[PBEsol] Ti8Si7Ge (P2/m), As substituting for Si (site 5 of 5), 1 in 14: lattice constant a = 7.506 Å, lattice constant b = 3.604 Å, lattice constant c = 8.585 Å, mean distance from the doped site to its 12 nearest neighbours = 2.767 Å, change in volume per atom = 1.240 %
[r2SCAN+D3(BJ)] Bi3SbSe3Te3 (P1), titanium-for-bismuth substitution (Ti_Bi) (site 1 of 3), substituted fraction x = 1/9: lattice constant a = 4.216 Å, lattice constant b = 7.291 Å, lattice constant c = 10.38 Å, mean distance from the doped site to its 6 nearest neighbours = 2.784 Å, change in volume per atom = -1.802 %
[PBEsol] Ag2H2Pt (C2/m): lattice constant a = 4.775 Å, lattice constant b = 10.35 Å, lattice constant c = 2.888 Å, density = 12.05 g/cm³, mean distance to the nearest neighbour = 1.778 Å, mean distance from Ag to its nearest neighbour = 1.927 Å
[PBEsol] AlAs2Ga2N (Imm2): lattice constant a = 3.703 Å, lattice constant b = 3.780 Å, lattice constant c = 15.44 Å